Compound	Symmetry	System	Method	Remark	Formation energy E_f [eV]
HfSeH2	R-3m, rhombohedral	v_Hf^{0} center, 32-atom supercell, referenced to the pure elements	r²SCAN+D3(BJ)	-	6.48
indium gallium aluminum antimonide In3GaAl4Sb8	Pm, monoclinic	O_i^{0} center, 32-atom supercell, referenced to the pure elements	MS0	doubtful: it includes the strain energy of another functional's geometry	-2.29
ordered Zr0.25Ti0.75Fe	P4/mmm, tetragonal	Zr_Ti^{0} center (site 2 of 3), 32-atom supercell, referenced to the pure elements	r²SCAN	-	0.66
lead cadmium tin sulfide Pb6CdSnS8	P2/m, monoclinic	v_Pb^{0} center (site 1 of 4), 32-atom supercell, referenced to the pure elements	HSE06	doubtful: it includes the strain energy of another functional's geometry	1.08
Pd-Ni-Ga-Al compound PdNi3Ga3Al	R3, rhombohedral	v_Al^{0} center, 32-atom supercell, referenced to the pure elements	r²SCAN+rVV10	-	3.00
indium tantalum oxide InTaO4	Pnc2, orthorhombic	O_i^{0} center, 24-atom supercell, referenced to the pure elements	WC	doubtful: it includes the strain energy of another functional's geometry	1.48
lutetium aluminum niobium oxide Lu2AlNbO7	Cm, monoclinic	v_Lu^{0} center, 33-atom supercell, referenced to the pure elements	GGA-PBEsol	-	13.53
strontium molybdenum nickel phosphide SrMoNiP2	I-4m2, tetragonal	v_Sr^{0} center, 25-atom supercell, referenced to the pure elements	PET-OMat-S (machine-learned potential)	-	2.53
titanium vanadium germanide TiVGe	I4/mmm, tetragonal	N_i^{0} center, 30-atom supercell, referenced to the pure elements	HSE06	doubtful: it includes the strain energy of another functional's geometry	-2.24
copper aluminum germanide Cu9Al2Ge	P4/mmm, tetragonal	O_i^{0} center, 48-atom supercell, referenced to the pure elements	OFR2	doubtful: it includes the strain energy of another functional's geometry	-0.88
thallium zirconium selenide Tl2ZrSe3	P21/m, monoclinic	Ar_i^{0} center, 24-atom supercell, referenced to the pure elements	r²SCAN	-	2.13
Sr2PbGe2	Cmmm	neutral Pb vacancy, 30-atom cell, from the pure elements	MACE-MPA-0 (machine-learned potential)	-	0.56
rubidium palladium platinum oxide Rb2PdPtO4	Pm, monoclinic	v_Rb^{0} center (next to 6 O and 3 Pt), 32-atom supercell, referenced to the pure elements	AM05	doubtful: it includes the strain energy of another functional's geometry	3.25
NbTi2Si3C6	P3m1, trigonal	v_Nb^{0} center, 48-atom supercell, referenced to the pure elements	MACE-MPA-0 (machine-learned potential)	-	4.00
Rb2CoI4	P21/m	neutral I vacancy (site 1 of 3), 28-atom cell, from the pure elements	rSCAN	doubtful: it includes the strain energy of another functional's geometry	2.28
magnesium rhodium arsenide Mg4Rh7As6	Im-3m, cubic	Mg_As^{0} center, 34-atom supercell, referenced to the pure elements	GGA-PBEsol	-	0.69
NiAu2Sb6	P-31m	neutral Au vacancy, 27-atom cell, from the pure elements	r²SCAN+SOC	doubtful: it includes the strain energy of another functional's geometry	0.91
FeOBr	P2/c, monoclinic	v_Br^{0} center, 24-atom supercell, referenced to the pure elements	rVV10	-	1.70
ZrCu3	C2/m	neutral Cu vacancy (site 2 of 3), 36-atom cell, Zr-rich	vdW-DF-C09	doubtful: it includes the strain energy of another functional's geometry	1.40
Hf3S2Se3Te	Cm, monoclinic	Te_Se^{0} center (site 1 of 3), 27-atom supercell, referenced to the pure elements	rVV10	-	0.82
LaIrSiP	P4/nmm, tetragonal	Si_Ir^{0} center, 32-atom supercell, referenced to the pure elements	PET-MAD-S 1.6 (machine-learned potential)	-	2.47
TiMo3S6Se2	Pmm2	neutral S vacancy (next to 2 Mo and 1 Ti), 24-atom cell, from the pure elements	PET-OMAD-S (machine-learned potential)	doubtful: it includes the strain energy of another functional's geometry	2.76
Mg5Sc4	I4/mmm	neutral Mg vacancy (next to 8 Mg and 4 Sc), 27-atom cell, Sc-rich	r²SCAN	-	0.96
EuPO4	P21/c	neutral Eu interstitial, 24-atom cell, from the pure elements	MACE-MPA-0 (machine-learned potential)	-	-3.80